Calculated properties

| Crystal | Symmetry | Functional | Remark | κ$_{lat}$ anisotropy (most conductive over least conductive direction) at T = 300 K in r2SCAN with a dispersion correction | Smallest principal value of the lattice thermal conductivity tensor at 300 K from the Boltzmann transport equation with r²SCAN [W m⁻¹ K⁻¹] | Lattice thermal conductivity (κ$_{xx}$ + κ$_{yy}$ + κ$_{zz}$)/3 at 300 K (r2SCAN, BTE) [W m⁻¹ K⁻¹] |
|---|---|---|---|---|---|---|
| NiPtS2Cl2 | R-3m | Boltzmann equation in r2SCAN+rVV10 | without scattering by spins | 41.8 | 1.01 | 28.59 |